Task: estimate the r2SCAN result for the CaNiSi3(100) surface (I4mm) (8.1 Å thick film).
Answer: surface energy per unit area 1.0 J/m^2

Q: What does r2SCAN give for the (110) surface of NdN (Fm-3m) (3.5 Å film)?
A: The surface energy per unit area is 1.1 J/m^2.

Task: estimate the PET-OMat-S (machine-learned potential) result for the Nb5W3(110) surface (P4/mmm) (4.5 Å thick film).
Answer: surface energy per unit area 2.4 J/m^2

Task: estimate the r2SCAN result for the Pd7Cu4In(001) surface (P-1) (19.8 Å thick film).
Answer: surface energy per unit area 1.5 J/m^2

Task: estimate the r2SCAN result for the (001) surface of CrAsSe (P213) (6.0 Å film).
Answer: surface energy per unit area 0.7 J/m^2

Task: estimate the r2SCAN result for the BaCuBiAs(100) surface (P4/nmm) (4.4 Å thick film) (remark: doubtful: it includes the strain energy of another functional's geometry).
Answer: surface energy per unit area 0.5 J/m^2

Q: What does r2SCAN give for the In2AlF6(010) surface (C2/m) (3.6 Å thick film)?
A: The surface energy per unit area is 0.3 J/m^2.

Task: estimate the r2SCAN+rVV10 result for the VCr5(100) surface (Cmmm) (12.0 Å thick film) (remark: doubtful: it includes the strain energy of another functional's geometry).
Answer: surface energy per unit area 3.7 J/m^2

Task: estimate the PBEsol result for the LaY5Sb6(010) surface (C2/m) (19.6 Å thick film).
Answer: surface energy per unit area 1.2 J/m^2

Q: What does HSE06 give for the (10-10) surface of KN3 (R-3m) (10.7 Å film)?
A: The surface energy per unit area is 0.3 J/m^2.

Q: What does r2SCAN+SOC give for the La2Ru2Al(100) surface (Immm) (8.0 Å thick film) (remark: doubtful: it includes the strain energy of another functional's geometry)?
A: The surface energy per unit area is 1.1 J/m^2.

Task: estimate the MS1 result for the MgSc2Fe(110) surface (P4/mmm) (8.8 Å thick film) (remark: doubtful: it includes the strain energy of another functional's geometry).
Answer: surface energy per unit area 1.6 J/m^2

Q: What does PBEsol give for the (100) surface of BeAg2SnTe4 (I-42m) (9.1 Å film)?
A: The surface energy per unit area is 0.5 J/m^2.

Q: What does HSE06 give for the V2Pd5(110) surface (C2/c) (8.7 Å thick film) (remark: doubtful: it includes the strain energy of another functional's geometry)?
A: The surface energy per unit area is 1.4 J/m^2.

Task: estimate the HSE06 result for the TlHClBr(010) surface (Cm) (10.0 Å thick film) (remark: doubtful: it includes the strain energy of another functional's geometry).
Answer: surface energy per unit area 0.1 J/m^2

Q: What does PBEsol give for the (110) surface of BaPdCuGa2 (P4/nmm) (10.9 Å film)?
A: The surface energy per unit area is 0.9 J/m^2.